DFT results

r²SCAN+rVV10 run on β-Si3N4(0001) surface terminated with 6.0 OH nm⁻² and 6.0 NH nm⁻², reaction O-H* + Ru(acac)3 → O-Ru(acac)2* + Hacac (Ru(acac)3 = tris(acetylacetonato)ruthenium), supercell area of 1.50 nm² (remark: the saddle covers only part of the step; the slab has a lower form) finished: Bader charge of the reacting H atom at the transition state = 0.66 e, Bader charge of the reacting Ru atom at the transition state = 1.65 e
r²SCAN+rVV10 run on methylated amorphous SiO2 with 2.8 Si-CH3/nm² and 1.4 OH/nm² (model of SiOCH), reaction O-H* + Ta(NtBu)(NMe2)3 → O-Ta(NHtBu)(NMe2)3* (Ta(NtBu)(NMe2)3 = (tert-butylimido)tris(dimethylamido)tantalum), supercell area of 1.45 nm² (remark: one patch of a glass that a learned potential made; the slab may have a lower form) finished: Bader charge of the reacting H atom at the transition state = 0.56 e, Bader charge of the reacting Ta atom at the transition state = 2.56 e, Bader charge of the reacting N atom at the transition state = -1.35 e
r²SCAN+rVV10 run on hydroxylated monoclinic HfO2(-111), with 2.3 terminal OH and 2.3 bridging OH per nm², reaction O-H* + HfI4 → O-HfI3* + HI (first ligand exchange), 1.31 nm² cell finished: Bader charge of the reacting H atom at the transition state = 0.24 e, Bader charge of the reacting Hf atom at the transition state = 2.33 e, Bader charge of the reacting I atom at the transition state = -0.27 e
r²SCAN+rVV10 run on amorphous TiO2 with 4.1 OH per nm², reaction [C5H5N]H* + Ru(EtCp)2 → [C5H5N]Ru(EtCp)* + EtCpH (Ru(EtCp)2 = bis(ethylcyclopentadienyl)ruthenium) at a full inhibitor layer of pyridine (bound by pyridine + H* → C5H6N*; 1.4 per nm²), less one molecule per cell,, 1.46 nm² cell (remark: one patch of a glass that a learned potential made) finished: Bader charge of the reacting H atom at the transition state = 0.05 e, Bader charge of the reacting N atom at the transition state = -1.28 e, Bader charge of the reacting Ru atom at the transition state = 0.73 e, Bader charge of the reacting C atom at the transition state = -0.04 e
r²SCAN+rVV10 run on hydroxylated ZrO2(-111) in the monoclinic phase, with 4.5 bridging OH/nm², reaction [C4H8O]H* + Hf(NMe2)4 → [C4H8O]Hf(NMe2)3* + HNMe2 (Hf(NMe2)4 = tetrakis(dimethylamido)hafnium) at a full inhibitor layer of butanal (bound by butanal + H* → C4H9O*; 3.0 per nm²), supercell area of 1.33 nm² finished: Bader charge of the reacting H atom at the transition state = 0.60 e, Bader charge of the reacting O atom at the transition state = -1.18 e, Bader charge of the reacting Hf atom at the transition state = 2.45 e, Bader charge of the reacting N atom at the transition state = -1.25 e
r²SCAN+rVV10 run on OH-terminated amorphous Al2O3 (7.2 OH nm⁻²), reaction O-H* + MoOF4 → O-MoOF3* + HF at a full inhibitor layer of aniline (bound by aniline + OH* → C6H6N* + H2O; 4.5 per nm²), less one molecule per cell,, supercell area of 1.11 nm² (remark: one patch of a glass that a learned potential made; the slab has a lower form) finished: Bader charge of the reacting H atom at the transition state = 0.68 e, Bader charge of the reacting Mo atom at the transition state = 2.86 e, Bader charge of the reacting F atom at the transition state = -0.72 e
r²SCAN+rVV10 run on disordered RuO2 layer on Ru(0001), with 3.8 OH per nm² (a model of ruthenium's native oxide), reaction O-H* + TiCl4 → O-TiCl3* + HCl, 1.57 nm² cell (remark: one patch of a glass that a learned potential made; other bonds change too) finished: Bader charge of the reacting H atom at the transition state = 0.42 e, Bader charge of the reacting Ti atom at the transition state = 2.08 e, Bader charge of the reacting Cl atom at the transition state = -0.42 e
r²SCAN+rVV10 run on OH-covered wurtzite ZnO(0001) with 5.6 bridging OH groups per nm², reaction O-H* + WF6 → O-WF5* + HF (first ligand exchange), surface supercell of 1.08 nm² (remark: the polar slab has an unscreened field) finished: Bader charge of the reacting H atom at the transition state = 0.66 e, Bader charge of the reacting W atom at the transition state = 3.37 e, Bader charge of the reacting F atom at the transition state = -0.72 e
r²SCAN+rVV10 run on TiN(111), with a full layer of NH in the places of the next N, reaction N-H* + MoO2Cl2 → N-MoO2Cl* + HCl, 0.93 nm² cell finished: Bader charge of the reacting H atom at the transition state = 0.37 e, Bader charge of the reacting Mo atom at the transition state = 2.46 e, Bader charge of the reacting Cl atom at the transition state = -0.51 e
r²SCAN+rVV10 run on Cu (111), bare, reaction [C4H9O3P]H* + Hf(OtBu)4 → [C4H9O3P]Hf(OtBu)3* + tBuOH (Hf(OtBu)4 = tetrakis(tert-butoxo)hafnium) at a full inhibitor layer of butylphosphonic acid (bound by BuPO3H2 → PC4H10O3* + ½ H2; 5.4 per nm²), less one molecule per cell,, supercell area of 1.48 nm² (remark: an unconfirmed saddle; the reference layer relaxed to a lower form) finished: Bader charge of the reacting H atom at the transition state = 0.64 e, Bader charge of the reacting Hf atom at the transition state = 2.65 e
r²SCAN+rVV10 run on Ru (0001), bare, reaction HCOOH → O2CH* + H* (by O-H scission), supercell area of 1.01 nm² finished: Bader charge of the reacting H atom at the transition state = 0.09 e
r²SCAN+rVV10 run on bare Mo(110) facet, reaction C5H5* + H* → CpH (ligand's removal by adsorbed hydrogen; following CpH → C5H5* + H*), surface supercell of 1.12 nm² finished: Bader charge of the reacting H atom at the transition state = -0.18 e
r²SCAN+rVV10 run on H-terminated GaN(0001), reaction GaH(g) + H* → GaH2* (insertion in a surface bond) at a surface Ga atom, H-covered to 0.75 monolayer, 1.05 nm² periodic surface cell finished: Bader charge of the reacting H atom at the transition state = -0.31 e
r²SCAN+rVV10 run on bare (10-10) facet of AlN, etch step *NH2 + *NH → *N + NH3(g) (NH3 forming from NH2 and a neighbouring NH; once the site has reacted with 3 HF), cell area 0.93 nm² finished: Bader charge of the reacting H atom at the transition state = 0.42 e
r²SCAN+rVV10 run on OH-terminated amorphous Ta2O5 (4.7 OH nm⁻²), reaction OH* + BuPO3H2 → O2P(OH)Bu* + H2O (BuPO3H2 = butylphosphonic acid), supercell area of 1.27 nm² (remark: one patch of a glass that a learned potential made; the slab has a lower form) finished: Bader charge of the reacting H atom at the transition state = 0.67 e